First-principles data

A (010) slab of ordered Mg₀.₂Cd₀.₂Zn₀.₆Te (Cm, No. 8) (film thickness 8.8 Å) was studied in HSE06, where its surface energy γ equals 0.3 J/m2.
A (010) slab of AuCuF₆ (P2₁/c, No. 14) (film thickness 11.0 Å) was studied in PET-MAD-S 1.6 (machine-learned potential), where its surface energy γ equals 0.6 J/m2.
A (112̄0) slab of TaNb₂VC₂ (P3m1, No. 156) (film thickness 4.6 Å) was studied in r²SCAN, where its surface energy γ equals 3.3 J/m2.
The (101) surface of CrIr (P4/mmm) (10.7 Å film) was studied in SevenNet-0 (machine-learned potential), where its surface energy γ equals 1.8 J/m2.
A (110) slab of Ta₈Co (I4/mmm, No. 139) (film thickness 6.8 Å) was studied in N12 (remark: doubtful: it includes the strain energy of another functional's geometry), where its surface energy γ equals 2.9 J/m2.
Within HSEsol, a (101) slab of BaMn₂Bi₂ (I4/mmm, No. 139) (film thickness 4.3 Å) (remark: not the ground state; doubtful: it includes the strain energy of another functional's geometry) is found to have a surface energy γ of 0.6 J/m2.
Within r²SCAN, a (110) slab of ordered TiGe₀.₅Si₁.₅ (Pmm2, No. 25) (film thickness 9.0 Å) is found to have a surface energy γ of 1.4 J/m2.
The (010) surface of ZrCuSn (Pnma) (8.6 Å film) was studied in optB86b-vdW (remark: doubtful: it includes the strain energy of another functional's geometry), where its surface energy γ equals 1.7 J/m2.
A (112̄0) slab of VTi₃C₃N (R3m, No. 160) (film thickness 4.5 Å) was studied in MS-B86bl (remark: doubtful: it includes the strain energy of another functional's geometry), where its surface energy γ equals 3.5 J/m2.
A (100) slab of SrZnGa (Imm2, No. 44) (film thickness 9.2 Å) was studied in r²SCAN, where its surface energy γ equals 0.9 J/m2.
Within HSE06, a (100) slab of K₂NaScF₆ (I4/m, No. 87) (film thickness 11.9 Å) is found to have a surface energy γ of 0.6 J/m2.
Within PET-MAD-S 1.6 (machine-learned potential), a (110) slab of BaSr₃Pd (Cmc2₁, No. 36) (film thickness 22.2 Å) is found to have a surface energy γ of 0.5 J/m2.
Within PET-OMat-S+D3(BJ) (machine-learned potential), a (101) slab of RbSrSb (P4/nmm, No. 129) (film thickness 9.3 Å) is found to have a surface energy γ of 0.4 J/m2.
Within SevenNet-l3i5 (machine-learned potential), a (010) slab of RuCrP₂ (Pmc2₁, No. 26) (film thickness 12.2 Å) is found to have a surface energy γ of 2.2 J/m2.
Within HSE12, a (112̄0) slab of SrCa₂Zn₂Ga₂ (R3̄m, No. 166) (film thickness 9.0 Å) (remark: doubtful: it includes the strain energy of another functional's geometry) is found to have a surface energy γ of 0.9 J/m2.
Within HSE12, a (010) slab of Y₂Ni₂Sn (Immm, No. 71) (film thickness 8.3 Å) (remark: doubtful: it includes the strain energy of another functional's geometry) is found to have a surface energy γ of 1.3 J/m2.
A (100) slab of Ta₂MoGa₂ (P4/mbm, No. 127) (film thickness 10.0 Å) was studied in PBEsol, where its surface energy γ equals 2.7 J/m2.
Within HSE06, a (100) slab of LaTi₂Ga₄ (I4/mmm, No. 139) (film thickness 6.8 Å) (remark: doubtful: it includes the strain energy of another functional's geometry) is found to have a surface energy γ of 1.5 J/m2.
Within PBEsol, a (110) slab of ordered CuS₀.₅Te₀.₅ (I4̄2d, No. 122) (film thickness 5.8 Å) is found to have a surface energy γ of 0.4 J/m2.
Within r²SCAN+SOC, a (001) slab of Ta₃Nb₈ (C2/m, No. 12) (film thickness 18.6 Å) (remark: doubtful: it includes the strain energy of another functional's geometry) is found to have a surface energy γ of 2.7 J/m2.
A (112̄0) slab of Ag₆Al (R3̄, No. 148) (film thickness 11.3 Å) was studied in EAM (force field), where its surface energy γ equals 1.1 J/m2.
Within BEEF-vdW, a (101̄0) slab of Hf₂RuAl₃ (P6₃/mmc, No. 194) (film thickness 4.5 Å) (remark: doubtful: it includes the strain energy of another functional's geometry) is found to have a surface energy γ of 1.9 J/m2.
Within PBEsol, a (100) slab of Ca₂Al₃ (Fdd2, No. 43) (film thickness 10.1 Å) is found to have a surface energy γ of 1.0 J/m2.
The (10-10) surface of Zr6AlAs2 (P-62m) (12.7 Å film) was studied in PBEsol, where its surface energy γ equals 1.8 J/m2.
Within r²SCAN+D3(BJ)-ATM, a (010) slab of Ta₂NbAsP₂ (Amm2, No. 38) (film thickness 14.9 Å) is found to have a surface energy γ of 3.0 J/m2.
Within PET-OMat-S (machine-learned potential), a (100) slab of ZrIn₂Al (I4/mmm, No. 139) (film thickness 6.2 Å) is found to have a surface energy γ of 1.2 J/m2.
The (110) surface of MgO2 (Pa-3) (5.1 Å film) was studied in r²SCAN+D3(BJ)-ATM, where its surface energy γ equals 2.2 J/m2.
The (010) surface of Nb2Co3Cu (Ama2) (8.2 Å film) was studied in HSE06 (remark: doubtful: it includes the strain energy of another functional's geometry), where its surface energy γ equals 2.3 J/m2.
The (100) surface of Cd3Zn3S4Se2 (C2) (18.1 Å film) was studied in HSE06, where its surface energy γ equals 0.3 J/m2.
Within HSEsol, the (0001) surface of Fe2Ga3 (P-3m1) (4.9 Å film) (remark: doubtful: it includes the strain energy of another functional's geometry) is found to have a surface energy γ of 1.8 J/m2.
A (110) slab of Ti₃Nb₂Ru₅ (P2/m, No. 10) (film thickness 11.2 Å) was studied in r²SCAN, where its surface energy γ equals 2.7 J/m2.
Within mBEEF, a (112̄0) slab of CaMgAu₂ (R3̄m, No. 166) (film thickness 4.7 Å) (remark: doubtful: it includes the strain energy of another functional's geometry) is found to have a surface energy γ of 0.8 J/m2.